We ran HSE06+SOC on cadmium germanium phosphide chalcopyrite and found that its undoped conductivity σ divided by scattering time τ at 900 K is 0.00011 ×10¹⁸ per Ω m s.

When rhombohedral Bi (R-3m) is calculated with HSE06+SOC, the intrinsic a-axis conductivity normalised by the relaxation time τ at room temperature is 6.0 ×10¹⁸ per Ω m s, the intrinsic a-axis conductivity normalised by the relaxation time τ at 600 K is 12 ×10¹⁸ per Ω m s, the intrinsic a-axis conductivity normalised by the relaxation time τ at 900 K is 21 ×10¹⁸ per Ω m s, the undoped electrical conductivity over relaxation time along the c axis at room temperature is 4.4 ×10¹⁸ per Ω m s, the undoped electrical conductivity over relaxation time along the c axis at 600 K is 7.9 ×10¹⁸ per Ω m s and the undoped electrical conductivity over relaxation time along the c axis at 900 K is 14 ×10¹⁸ per Ω m s.